First-principles data

tetragonal La2Pd4InSi3 (P-4m2, No. 115), neutral La vacancy (VLa), 30-atom cell, from the pure elements by DFT-PBEsol -> formation energy E_f 4.35 eV
tetragonal In3BiTe4 (I4/mmm, No. 139), neutral Bi vacancy (VBi), 32-atom cell, from the pure elements by DFT-r2SCAN -> formation energy E_f -0.15 eV
orthorhombic Sr5Sn3 (Fmmm, No. 69), neutral Sr vacancy (VSr) (5-fold site), 32-atom cell, Sn-rich by MACE-MPA-0 (machine-learned potential) -> formation energy E_f 0.79 eV
Y3Si (Pnma), neutral Y vacancy (14-fold site), 32-atom cell, Y-rich by DFT-PBEsol -> formation energy E_f 2.70 eV
SrVNiAs2 (I-4m2), neutral V vacancy, 25-atom cell, from the pure elements by DFT-PBEsol -> formation energy E_f 0.48 eV
rhombohedral Ti2Cr2C3N (R-3m, No. 166), neutral C vacancy (VC) (next to 6 Cr), 32-atom cell, from the pure elements by DFT-PBEsol (remark: doubtful: the cells may be in different spin or electronic states, so their differences needn't come from the stated change) -> formation energy E_f -1.44 eV
CaLa2Zn (P4/mmm), neutral Zn vacancy, 32-atom cell, from the pure elements by DFT-HSE06 (remark: doubtful: it includes the strain energy of another functional's geometry) -> formation energy E_f 1.53 eV
Zr3NbC4 (Cmmm), neutral Zr vacancy (site 1 of 2), 32-atom cell, from the pure elements by DFT-r2SCAN -> formation energy E_f 7.65 eV
orthorhombic Sc4TeSe3 (Pmmm, No. 47), neutral Se vacancy (VSe) (site 1 of 2), 32-atom cell, from the pure elements by DFT-PBEsol -> formation energy E_f 3.80 eV
SrSb2Se4 (Fdd2), neutral Sr vacancy, 28-atom cell, from the pure elements by SevenNet-l3i5 (machine-learned potential) (remark: doubtful) -> formation energy E_f 3.99 eV
monoclinic CsTiTe2 (C2/c, No. 15), neutral Te on the Ti site (TeTi), 32-atom cell, from the pure elements by DFT (LDA) (remark: doubtful: it includes the strain energy of another functional's geometry) -> formation energy E_f 1.64 eV
rhombohedral BaSr2Cu (R3m, No. 160), neutral Cu vacancy (VCu), 28-atom cell, from the pure elements by SOGGA11 (remark: doubtful: it includes the strain energy of another functional's geometry) -> formation energy E_f -0.42 eV
hexagonal SrPd3Au2 (P6/mmm, No. 191), neutral Sr vacancy (VSr), 36-atom cell, from the pure elements by DFT-PBEsol -> formation energy E_f 4.75 eV
rhombohedral KBO2 (R-3c, No. 167), neutral O vacancy (VO) (4-fold site), 48-atom cell, from the pure elements by SevenNet-l3i5 (machine-learned potential) -> formation energy E_f 5.30 eV
triclinic Zr3Pd4Sb4 (P1, No. 1), neutral Sb vacancy (VSb) (site 3 of 4), 33-atom cell, from the pure elements by DFT-PBEsol -> formation energy E_f 3.09 eV
YGe (C2/c), neutral Ge-on-Y antisite, 32-atom cell, Ge-rich by DFT-HSE06 (remark: doubtful: it includes the strain energy of another functional's geometry) -> formation energy E_f 1.17 eV
rhombohedral CsClF6 (R-3, No. 148), neutral H in an interstitial position (H_i), 24-atom cell, from the pure elements by DFT-HSE06 -> formation energy E_f -2.92 eV
Na3NbSe4 (I-43m), neutral Na vacancy, 32-atom cell, from the pure elements by DFT-PBEsol -> formation energy E_f 2.58 eV
rhombohedral MgLa2GeO6 (R-3, No. 148), neutral Mg on the La site (MgLa), 30-atom cell, from the pure elements by WC (remark: doubtful: it includes the strain energy of another functional's geometry) -> formation energy E_f 5.44 eV
cubic V6IrAl (Pm-3, No. 200), neutral H in an interstitial position (H_i), 32-atom cell, from the pure elements by LAK (remark: doubtful: it includes the strain energy of another functional's geometry) -> formation energy E_f 0.13 eV
trigonal Rb3NaRu2O8 (P-3m1, No. 164), neutral Na interstitial (Na_i), 28-atom cell, from the pure elements by DFT-PBEsol -> formation energy E_f -1.15 eV
trigonal NbW2MoCo8 (P3m1, No. 156), neutral Mo on the W site (MoW) (next to 12 Co, 1 Mo and 3 W), 36-atom cell, from the pure elements by PET-OMat-S (machine-learned potential) -> formation energy E_f -0.02 eV
trigonal TiMn3 (P3m1, No. 156), neutral Mn on the Ti site (MnTi) (next to 12 Mn and 4 Ti), 36-atom cell, Mn-rich by vdW-DF2 (remark: doubtful: it includes the strain energy of another functional's geometry) -> formation energy E_f 0.04 eV
monoclinic B6As5Sb (Pm, No. 6), neutral B vacancy (VB) (site 5 of 6), 48-atom cell, from the pure elements by DFT-r2SCAN -> formation energy E_f 2.14 eV
monoclinic In2NP (Cm, No. 8), neutral In vacancy (VIn) (site 5 of 6), 36-atom cell, from the pure elements by PET-OMat-S (machine-learned potential) -> formation energy E_f 4.76 eV
Sc3As2Te (P63/mmc), neutral As vacancy, 48-atom cell, from the pure elements by DFT-PBEsol -> formation energy E_f 3.83 eV
cubic YSc7 (Fm-3m, No. 225), neutral Y vacancy (VY), 32-atom cell, Y-rich by DFT-r2SCAN -> formation energy E_f 2.10 eV
tetragonal MgLa2Cu3Zn4 (P-4m2, No. 115), neutral Cu on the Mg site (CuMg), 40-atom cell, from the pure elements by DFT-PBEsol -> formation energy E_f 0.22 eV
trigonal CsScHgF6 (P312, No. 149), neutral O in an interstitial position (O_i), 27-atom cell, from the pure elements by DFT-r2SCAN -> formation energy E_f 2.26 eV
tetragonal SnGeSe4 (P-42c, No. 112), neutral Sn on the Ge site (SnGe), 24-atom cell, from the pure elements by DFT-HSE06 -> formation energy E_f -0.10 eV
Sr3AuSn3 (P-1), neutral Sr vacancy (7-fold site), 28-atom cell, from the pure elements by DFT-HSE06 (remark: doubtful: it includes the strain energy of another functional's geometry) -> formation energy E_f 2.77 eV
cubic Mo15Co (Pm-3m, No. 221), neutral Mo vacancy (VMo) (site 4 of 4), 32-atom cell, Mo-rich by DFT-r2SCAN (remark: doubtful) -> formation energy E_f 2.86 eV